DFT results

Formula & Space group & Functional & Polycrystalline longitudinal sound velocity [km/s] & Polycrystalline transverse sound velocity [km/s] & Debye temperature ΘD from the average sound velocity [K] \\
\hline
Co5CuAl6 & Cmmm & PBEsol & 6.729 & 3.546 & 522.8 \\